Computed values

- SnNi2S3 (space group P-3m1): hybrid DFT (HSE06) (remark: doubtful) total magnetic moment per atom 0.17 μB per atom
- TaSi (space group Pnma): optB88-vdW density of electronic states g(E) within roughly 0.4 eV on either side of the Fermi level 0.538 states/eV per atom
- dicesium sulfide (Cs2S) (space group Pnma), neutral Kr interstitial (Kr_{i}), Cs-rich environment, 48 atoms per supercell: WC (remark: doubtful: it includes the strain energy of another functional's geometry) ΔEf 1.15 eV
- TiMnTe4 (space group P-3m1): hybrid DFT (HSE06) max. atomic spin moment ms 3.962 μ_B
- Ta3V2C5 (space group R-3m): DFT (r2SCAN) lattice parameter along the a axis 3.087 Å, c 37.36 Å
- TaRu2 (space group I41/amd), (101) surface, 7.6 Å film: HSEsol density of electronic states g(E) within roughly 0.2 eV on either side of the Fermi level 0.668 states/eV per atom
- SrCaCu2As2(11-20) (space group P-3m1), thickness t = 8.3 Å: hybrid DFT (HSE06) average distance from each atom to its closest neighbor 2.578 Å, slab thickness d between the centres of the outermost atoms 6.375 Å, smallest interatomic separation 2.332 Å
- hexagonal tripotassium bismuthide(0001) (space group P63/mmc), thickness t = 21.7 Å: r2SCAN+SOC ionization potential (IP) 2.15 eV
- KBiTe2(10-10) (space group R-3m), thickness t = 3.9 Å: DFT (r2SCAN) WF 4.22 eV
- Mn2IrO4 (space group Cmmm): SevenNet-0 (machine-learned potential) elastic Debye temperature θD 305.1 K
- Mg3Ga, slab cut parallel to the (111) plane, around 12 angstroms thick, outermost gallium swapped out for aluminum: MVS (remark: doubtful: the run may have ended in a false, metastable or unconverged electronic or spin state) WF 3.84 eV
- Sr2Ir2GaGe (space group P4mm): BEEF-vdW cell volume per atom 23.9 Å³/atom
- GaAl3As3Sb(11-20) (space group P3m1), thickness t = 10.2 Å: DFT-PBEsol ionization potential (IP) 5.06 eV
- CoV, slab cut parallel to the (110) plane, around 10 angstroms thick, outermost cobalt swapped out for ruthenium: hybrid DFT (HSE06) theoretical energy gap 0.00 eV
- stannite copper cadmium tin sulphide (space group I-42m), Gd substituting for Cd (Gd_{Cd}), 1 out of 4: DFT-PBEsol (remark: doubtful) net spin magnetic moment per cell 6.573 μ_B, max. atomic spin moment ms 6.832 μ_B
- Y5Co2Cu (space group Fmmm), neutral Cu vacancy (V_{Cu}), 32-atom supercell, elemental reference states: DFT (r2SCAN) ΔEf 1.34 eV